Calculated properties

ferroelectric LiNbO3, O-site B by r2SCAN meta-GGA -> nearest-neighbour distance dNN of B (neighbour: O), charge -1 1.38 angstrom, magnitude of the B displacement from its lattice site for defect charge -1 1.57 angstrom, nearest-neighbour distance dNN of B (neighbour: Nb), charge -3 2.08 angstrom, magnitude of the B displacement from its lattice site for defect charge -3 0.79 angstrom
ferroelectric LiTaO3 in R3c, B on Li's site by r2SCAN meta-GGA (remark: this charge state isn't settled) -> nearest-neighbour distance dNN of B (neighbour: O), charge +2 1.41 angstrom, magnitude of the B displacement from its lattice site for defect charge +2 0.63 angstrom, nearest-neighbour distance dNN of B (neighbour: O), charge +1 1.40 angstrom, magnitude of the B displacement from its lattice site for defect charge +1 0.63 angstrom, nearest-neighbour distance dNN of B (neighbour: O), charge 0 1.48 angstrom, magnitude of the B displacement from its lattice site for defect charge 0 2.02 angstrom
alpha-TeO2 in P41212, interstitial B by r2SCAN meta-GGA (remark: this charge state isn't settled) -> nearest-neighbour distance dNN of B (neighbour: O), charge +3 1.36 angstrom, nearest-neighbour distance dNN of B (neighbour: O), charge +1 1.40 angstrom, nearest-neighbour distance dNN of B (neighbour: O), charge 0 1.37 angstrom, nearest-neighbour distance dNN of B (neighbour: O), charge -2 1.35 angstrom
rutile GeO2 in P42/mnm, #136, O-site B by r2SCAN meta-GGA -> nearest-neighbour distance dNN of B (neighbour: O), charge +5 1.47 angstrom, magnitude of the B displacement from its lattice site for defect charge +5 1.73 angstrom, nearest-neighbour distance dNN of B (neighbour: O), charge +4 1.48 angstrom, magnitude of the B displacement from its lattice site for defect charge +4 1.74 angstrom, nearest-neighbour distance dNN of B (neighbour: O), charge +3 1.44 angstrom, magnitude of the B displacement from its lattice site for defect charge +3 1.96 angstrom
rutile TiO2, Ti-site B by HSE06 hybrid DFT -> nearest-neighbour distance dNN of B (neighbour: O), charge +3 1.41 angstrom, magnitude of the B displacement from its lattice site for defect charge +3 0.94 angstrom, nearest-neighbour distance dNN of B (neighbour: O), charge +2 1.45 angstrom, magnitude of the B displacement from its lattice site for defect charge +2 0.85 angstrom, nearest-neighbour distance dNN of B (neighbour: O), charge -1 1.38 angstrom, magnitude of the B displacement from its lattice site for defect charge -1 1.15 angstrom
ordered Hf0.5Zr0.5O2 in Cmmm, #65, O-site B, at the 4j Wyckoff position with 2 Hf and 1 Zr nearest neighbors at an average distance of 2.10 Å by DD-RSH-CAM -> nearest-neighbour distance dNN of B (neighbour: O), charge +5 1.36 angstrom, magnitude of the B displacement from its lattice site for defect charge +5 2.35 angstrom, nearest-neighbour distance dNN of B (neighbour: O), charge +4 1.38 angstrom, magnitude of the B displacement from its lattice site for defect charge +4 2.32 angstrom, nearest-neighbour distance dNN of B (neighbour: O), charge +3 1.49 angstrom, magnitude of the B displacement from its lattice site for defect charge +3 1.93 angstrom
cubic SrTiO3 in Pm-3m, #221, Sr-site B by HSE06 hybrid DFT -> nearest-neighbour distance dNN of B (neighbour: O), charge +1 1.37 angstrom, magnitude of the B displacement from its lattice site for defect charge +1 1.67 angstrom
MgAl2O4 spinel, Al-site B by r2SCAN meta-GGA (remark: this charge state isn't settled) -> nearest-neighbour distance dNN of B (neighbour: O), charge +3 1.47 angstrom, magnitude of the B displacement from its lattice site for defect charge +3 0.65 angstrom, nearest-neighbour distance dNN of B (neighbour: O), charge +1 1.40 angstrom, magnitude of the B displacement from its lattice site for defect charge +1 0.92 angstrom, nearest-neighbour distance dNN of B (neighbour: O), charge 0 1.39 angstrom, magnitude of the B displacement from its lattice site for defect charge 0 0.86 angstrom
wurtzite ZnO, Zn-site B by HSE06 hybrid DFT -> nearest-neighbour distance dNN of B (neighbour: O), charge +1 1.52 angstrom, magnitude of the B displacement from its lattice site for defect charge +1 0.01 angstrom
baddeleyite (ZrO2), O-site B, at the 4e position, surrounded by 3 zirconium and 1 oxygen atoms averaging 2.21 Å away by r2SCAN meta-GGA -> nearest-neighbour distance dNN of B (neighbour: O), charge +5 1.38 angstrom, magnitude of the B displacement from its lattice site for defect charge +5 2.47 angstrom, nearest-neighbour distance dNN of B (neighbour: O), charge 0 1.47 angstrom, magnitude of the B displacement from its lattice site for defect charge 0 1.19 angstrom, nearest-neighbour distance dNN of B (neighbour: O), charge -1 1.51 angstrom, magnitude of the B displacement from its lattice site for defect charge -1 1.20 angstrom
rutile SnO2 in P42/mnm, #136, Sn-site B by HSE06 hybrid DFT -> nearest-neighbour distance dNN of B (neighbour: O), charge -1 1.41 angstrom, magnitude of the B displacement from its lattice site for defect charge -1 1.15 angstrom
zircon-type HfSiO4, B interstitial defect by r2SCAN meta-GGA -> nearest-neighbour distance dNN of B (neighbour: O), charge +3 1.48 angstrom, nearest-neighbour distance dNN of B (neighbour: O), charge +1 1.40 angstrom, nearest-neighbour distance dNN of B (neighbour: O), charge -1 1.35 angstrom, nearest-neighbour distance dNN of B (neighbour: O), charge -2 1.44 angstrom, nearest-neighbour distance dNN of B (neighbour: O), charge -3 1.47 angstrom
bixbyite Sc2O3, O-site B by DD-RSH-CAM (remark: this charge state isn't settled) -> nearest-neighbour distance dNN of B (neighbour: O), charge +2 1.38 angstrom, magnitude of the B displacement from its lattice site for defect charge +2 2.14 angstrom, nearest-neighbour distance dNN of B (neighbour: O), charge 0 1.47 angstrom, magnitude of the B displacement from its lattice site for defect charge 0 1.39 angstrom, nearest-neighbour distance dNN of B (neighbour: O), charge -1 1.56 angstrom, magnitude of the B displacement from its lattice site for defect charge -1 1.43 angstrom
rhombohedral YOF in R-3m, #166, F-site B by r2SCAN meta-GGA -> nearest-neighbour distance dNN of B (neighbour: O), charge +4 1.39 angstrom, magnitude of the B displacement from its lattice site for defect charge +4 1.52 angstrom, nearest-neighbour distance dNN of B (neighbour: O), charge +2 1.41 angstrom, magnitude of the B displacement from its lattice site for defect charge +2 0.89 angstrom, nearest-neighbour distance dNN of B (neighbour: Y), charge -3 2.24 angstrom, magnitude of the B displacement from its lattice site for defect charge -3 0.04 angstrom
hexagonal La2O3, B interstitial defect by HSE06 hybrid DFT -> nearest-neighbour distance dNN of B (neighbour: O), charge +3 1.38 angstrom, nearest-neighbour distance dNN of B (neighbour: O), charge -1 1.36 angstrom, nearest-neighbour distance dNN of B (neighbour: O), charge -3 1.42 angstrom
Si2ON2 in Cmc21, B on O's site by DD-RSH-CAM -> nearest-neighbour distance dNN of B (neighbour: O), charge +3 1.42 angstrom, magnitude of the B displacement from its lattice site for defect charge +3 2.03 angstrom, nearest-neighbour distance dNN of B (neighbour: O), charge +2 1.37 angstrom, magnitude of the B displacement from its lattice site for defect charge +2 1.20 angstrom, nearest-neighbour distance dNN of B (neighbour: O), charge +1 1.44 angstrom, magnitude of the B displacement from its lattice site for defect charge +1 1.03 angstrom
alpha-Ga2O3 in R-3c, B on O's site by DD-RSH-CAM -> nearest-neighbour distance dNN of B (neighbour: O), charge +5 1.43 angstrom, magnitude of the B displacement from its lattice site for defect charge +5 2.35 angstrom, nearest-neighbour distance dNN of B (neighbour: O), charge +3 1.37 angstrom, magnitude of the B displacement from its lattice site for defect charge +3 2.88 angstrom, nearest-neighbour distance dNN of B (neighbour: O), charge +1 1.50 angstrom, magnitude of the B displacement from its lattice site for defect charge +1 2.47 angstrom
B-Ta2O5 in C2/c, B on Ta's site by HSE06 hybrid DFT (remark: this charge state isn't settled) -> nearest-neighbour distance dNN of B (neighbour: O), charge +4 1.46 angstrom, magnitude of the B displacement from its lattice site for defect charge +4 1.66 angstrom, nearest-neighbour distance dNN of B (neighbour: O), charge +3 1.36 angstrom, magnitude of the B displacement from its lattice site for defect charge +3 1.44 angstrom, nearest-neighbour distance dNN of B (neighbour: O), charge +1 1.43 angstrom, magnitude of the B displacement from its lattice site for defect charge +1 0.99 angstrom
HfO2 in P42/nmc, #137, O-site B by HSE06 hybrid DFT -> nearest-neighbour distance dNN of B (neighbour: O), charge +5 1.47 angstrom, magnitude of the B displacement from its lattice site for defect charge +5 2.20 angstrom, nearest-neighbour distance dNN of B (neighbour: Hf), charge -3 2.10 angstrom, magnitude of the B displacement from its lattice site for defect charge -3 0.24 angstrom
C-type Y2O3, Y-site B, Wyckoff 8a site, 6-fold coordinated by O, mean neighbour distance 2.28 Å by r2SCAN meta-GGA (remark: this charge state isn't settled) -> nearest-neighbour distance dNN of B (neighbour: O), charge -1 1.38 angstrom, magnitude of the B displacement from its lattice site for defect charge -1 1.23 angstrom, nearest-neighbour distance dNN of B (neighbour: O), charge -2 1.40 angstrom, magnitude of the B displacement from its lattice site for defect charge -2 1.16 angstrom
tetragonal BaTiO3, Ti-site B by r2SCAN meta-GGA (remark: the perfect host is probably unstable at 0 K; this charge state isn't settled) -> nearest-neighbour distance dNN of B (neighbour: O), charge +3 1.43 angstrom, magnitude of the B displacement from its lattice site for defect charge +3 1.03 angstrom, nearest-neighbour distance dNN of B (neighbour: O), charge +2 1.44 angstrom, magnitude of the B displacement from its lattice site for defect charge +2 0.81 angstrom, nearest-neighbour distance dNN of B (neighbour: O), charge -1 1.40 angstrom, magnitude of the B displacement from its lattice site for defect charge -1 0.96 angstrom
YAG (Y3Al5O12) in Ia-3d, #230, O-site B by r2SCAN meta-GGA (remark: this charge state isn't settled) -> nearest-neighbour distance dNN of B (neighbour: O), charge +5 1.45 angstrom, magnitude of the B displacement from its lattice site for defect charge +5 2.41 angstrom, nearest-neighbour distance dNN of B (neighbour: O), charge +3 1.47 angstrom, magnitude of the B displacement from its lattice site for defect charge +3 1.60 angstrom, nearest-neighbour distance dNN of B (neighbour: O), charge +2 1.52 angstrom, magnitude of the B displacement from its lattice site for defect charge +2 1.27 angstrom
bixbyite In2O3 in Ia-3, interstitial B by HSE06 hybrid DFT -> nearest-neighbour distance dNN of B (neighbour: O), charge +3 1.48 angstrom